r2SCAN gives Sc9HfIn2 (P4/mmm) a formation energy of -0.20 eV atom⁻¹.
r2SCAN+rVV10 gives CsAmTe2 (R-3m) a reflectivity for light of wavelength 450 nm of 19 %, a reflectivity for light of wavelength 550 nm of 19 %, a reflectivity for light of wavelength 633 nm of 21 % and a reflectivity for light of wavelength 650 nm of 22 %.
r2SCAN gives V3Cr3Ge2 (R32) (remark: metallic, and in good metals electrons carry most of the heat) a Pugh's ductility index (B/G) of 0.93, a longitudinal sound velocity of 6.13 km/s, a S-wave velocity VS of 4.08 km/s, a mean acoustic wave velocity of 4.46 km/s, a Debye temperature (ΘD) of 572 K and a κph,min of 1.5 W/(m·K).
r2SCAN shifted to the HSE06 gap gives Cs2FeCuH6 (P-3m1) a refractive index for 589 nm light polarised normal to the c axis of 1.89 and a refractive index for 589 nm light polarised parallel to the c-axis of 2.51.